ThPt2Ge2 (space group P4/nmm) was studied in AM05 (remark: doubtful: it includes the strain energy of another functional's geometry), where its formation energy from the elements equals -0.96 eV atom⁻¹. Sb2AlP3 (space group Cm) was studied in r2SCAN+rVV10 (remark: doubtful: it includes the strain energy of another functional's geometry), where its formation energy from the elements equals 0.01 eV atom⁻¹. ordered GeS0.5Se0.5 (space group R-3m) was studied in DFT-PBE, where its formation energy from the elements equals -0.22 eV atom⁻¹. ordered Sc0.5In0.5N (space group P-3m1) was studied in DFT-PBEsol (remark: doubtful: it includes the strain energy of another functional's geometry), where its formation energy from the elements equals -0.96 eV atom⁻¹. Within DFT (LDA), Al3Ga2P3As2 (space group Imm2) (remark: doubtful: it includes the strain energy of another functional's geometry) is found to have a formation energy from the elements of -0.46 eV atom⁻¹. the niobium molybdenum vanadium oxide NbMoV2O8 (space group Pmmm) was studied in DFT-PBEsol (remark: doubtful: it includes the strain energy of another functional's geometry), where its formation energy from the elements equals -2.30 eV atom⁻¹. Within DFT-PBE, Ag3Cu3Sn2 (space group Pm) (remark: doubtful: it includes the strain energy of another functional's geometry) is found to have a formation energy from the elements of 0.07 eV atom⁻¹. the zinc zirconium oxide ZnZrO3 (space group R3c) was studied in DFT-PBE (remark: doubtful: it includes the strain energy of another functional's geometry), where its formation energy from the elements equals -2.52 eV atom⁻¹. BiAsO4 (space group P2_1/c) was studied in PBE+D3(BJ) (remark: doubtful: it includes the strain energy of another functional's geometry), where its formation energy from the elements equals -1.37 eV atom⁻¹. In the lab, BiAsO4 (phase not stated) shows a formation enthalpy of -795.21 kJ/mol (298.15 K). ScSbSe2Te (space group R3m) was studied in MS2 (remark: doubtful: it includes the strain energy of another functional's geometry), where its formation energy from the elements equals -0.88 eV atom⁻¹. Within DFT (LDA), Zn3Cs2N2O (space group P6/mmm) is found to have a formation energy from the elements of -0.10 eV atom⁻¹. Within MACE-MPA-0 (machine-learned potential), anatase HfO2 (space group I4_1/amd) is found to have a formation energy from the elements of -3.73 eV atom⁻¹. In experiments on HfO2 (phase not stated), the formation enthalpy is -1094 kJ/mol. the indium gallium nitride InGa2N3 (space group Cm) was studied in PET-MAD-S 1.6 (machine-learned potential), where its formation energy from the elements equals -0.43 eV atom⁻¹. the niobium vanadium silicide NbVSi2 (space group Pmmm) was studied in DFT-PBE, where its formation energy from the elements equals -0.30 eV atom⁻¹. Within rev-vdW-DF2, Hf2SSeTe2 (space group P3m1) is found to have a formation energy from the elements of -1.17 eV atom⁻¹. CsInI4 (space group Cmmm) was studied in DFT-r2SCAN, where its formation energy from the elements equals -1.09 eV atom⁻¹. Within DFT-PBE, the sodium scandium niobium oxide NaScNb2O6 (space group P4/mmm) is found to have a formation energy from the elements of -2.46 eV atom⁻¹. Within PET-MAD-S 1.6 (machine-learned potential), ordered ZnS0.75Se0.25 (space group P3m1) is found to have a formation energy from the elements of -0.98 eV atom⁻¹. Within TPSS, the zinc indium selenide ZnIn2Se4 (space group Fd-3m) (remark: doubtful: it includes the strain energy of another functional's geometry) is found to have a formation energy from the elements of -0.56 eV atom⁻¹. ordered InP0.5As0.5 (space group Ima2) was studied in MACE-MPA-0 (machine-learned potential), where its formation energy from the elements equals -0.24 eV atom⁻¹. Within DFT-r2SCAN, the vanadium titanium silicide VTi3Si8 (space group Amm2) is found to have a formation energy from the elements of -0.47 eV atom⁻¹. Ga2InAs2Sb (space group Imm2) was studied in PET-OMat-S (machine-learned potential), where its formation energy from the elements equals -0.21 eV atom⁻¹. Within DFT-PBE, the lanthanum lutetium aluminum oxide LaLuAl2O6 (space group R32) is found to have a formation energy from the elements of -3.25 eV atom⁻¹. Within DFT-PBE, GaInPAs (space group C2) (C2 order) is found to have a formation energy from the elements of -0.28 eV atom⁻¹.